First-principles data

Calculations on V3AlC (vanadium aluminum carbide) (Cmcm) with r²SCAN yield an RMS atomic displacement (C, a axis, 298 K) of 0.060 Å, a root-mean-square displacement of carbon atoms along b at 298 K of 0.067 Å and an rms displacement of C along c at 298 K of 0.068 Å.
Calculations on Zn2(PO4)(OH) (P-1) with r²SCAN yield an RMS atomic displacement (Zn, a axis, 298 K) of 0.088 Å, a root-mean-square displacement of zinc atoms along b at 298 K of 0.086 Å, an rms displacement of Zn along c at 298 K of 0.105 Å, an RMS atomic displacement (H, a axis, 298 K) of 0.170 Å, a root-mean-square displacement of hydrogen atoms along b at 298 K of 0.169 Å and an rms displacement of H along c at 298 K of 0.128 Å.
Calculations on LBO (LiB3O5) with r²SCAN yield an RMS atomic displacement (Li, a axis, 298 K) of 0.130 Å, a root-mean-square displacement of lithium atoms along b at 298 K of 0.100 Å, an rms displacement of Li along c at 298 K of 0.139 Å, an RMS atomic displacement (B, a axis, 298 K) of 0.080 Å, a root-mean-square displacement of boron atoms along b at 298 K of 0.073 Å and an rms displacement of B along c at 298 K of 0.080 Å.
With r²SCAN, we obtain for BaAuSeF (Cmme) an RMS atomic displacement (Ba, a axis, 298 K) of 0.101 Å, a root-mean-square displacement of barium atoms along b at 298 K of 0.105 Å, an rms displacement of Ba along c at 298 K of 0.117 Å, an RMS atomic displacement (Au, a axis, 298 K) of 0.165 Å, a root-mean-square displacement of gold atoms along b at 298 K of 0.138 Å and an rms displacement of Au along c at 298 K of 0.122 Å.
Calculations on ordered Ba0.5Ca0.5MgSi (P-3m1) with r²SCAN yield an rms displacement of Si along c at 298 K of 0.124 Å and a root mean square atomic displacement (Si, ⊥ c, 298 K) of 0.090 Å.
With r²SCAN+U, we obtain for Sr2FeNbO6 (strontium iron niobium oxide) (P21/c) an RMS atomic displacement (Nb, a axis, 298 K) of 0.056 Å, a root-mean-square displacement of niobium atoms along b at 298 K of 0.056 Å, an rms displacement of Nb along c at 298 K of 0.056 Å, an RMS atomic displacement (O, a axis, 298 K) of 0.089 Å, a root-mean-square displacement of oxygen atoms along b at 298 K of 0.095 Å and an rms displacement of O along c at 298 K of 0.090 Å.
With r²SCAN+rVV10, we obtain for ordered Cd0.5Zn0.5Se (P-4m2) an rms displacement of Cd along c at 298 K of 0.131 Å, a root mean square atomic displacement (Cd, ⊥ c, 298 K) of 0.137 Å, an rms displacement of Zn along c at 298 K of 0.128 Å, a root mean square atomic displacement (Zn, ⊥ c, 298 K) of 0.126 Å, an rms displacement of Se along c at 298 K of 0.114 Å and a root mean square atomic displacement (Se, ⊥ c, 298 K) of 0.114 Å.
With r²SCAN, we obtain for Y5Si3 (P63/mcm) an rms displacement of Y along c at 298 K of 0.092 Å, a root mean square atomic displacement (Y, ⊥ c, 298 K) of 0.086 Å, an rms displacement of Si along c at 298 K of 0.113 Å and a root mean square atomic displacement (Si, ⊥ c, 298 K) of 0.076 Å.
Calculations on Cs3Fe2F9 (cesium iron fluoride) (P63/mmc) with r²SCAN+U yield an rms displacement of Cs along c at 298 K of 0.157 Å, a root mean square atomic displacement (Cs, ⊥ c, 298 K) of 0.138 Å, an rms displacement of Fe along c at 298 K of 0.120 Å, a root mean square atomic displacement (Fe, ⊥ c, 298 K) of 0.118 Å, an rms displacement of F along c at 298 K of 0.145 Å and a root mean square atomic displacement (F, ⊥ c, 298 K) of 0.149 Å.
Calculations on PtIn (C2/m) with r²SCAN yield an RMS atomic displacement (Pt, a axis, 298 K) of 0.089 Å, a root-mean-square displacement of platinum atoms along b at 298 K of 0.087 Å, an rms displacement of Pt along c at 298 K of 0.085 Å, an RMS atomic displacement (In, a axis, 298 K) of 0.085 Å, a root-mean-square displacement of indium atoms along b at 298 K of 0.083 Å and an rms displacement of In along c at 298 K of 0.090 Å.
With r²SCAN+rVV10, we obtain for ordered Cs0.5Rb0.5CaBi (P4mm) an rms displacement of Cs along c at 298 K of 0.154 Å, a root mean square atomic displacement (Cs, ⊥ c, 298 K) of 0.185 Å, an rms displacement of Rb along c at 298 K of 0.173 Å, a root mean square atomic displacement (Rb, ⊥ c, 298 K) of 0.211 Å, an rms displacement of Ca along c at 298 K of 0.150 Å and a root mean square atomic displacement (Ca, ⊥ c, 298 K) of 0.121 Å.
Calculations on TbBi2O4Cl (P4/mmm) with r²SCAN yield an rms displacement of Tb along c at 298 K of 0.087 Å, a root mean square atomic displacement (Tb, ⊥ c, 298 K) of 0.069 Å, an rms displacement of Bi along c at 298 K of 0.077 Å, a root mean square atomic displacement (Bi, ⊥ c, 298 K) of 0.074 Å, an rms displacement of O along c at 298 K of 0.094 Å and a root mean square atomic displacement (O, ⊥ c, 298 K) of 0.078 Å.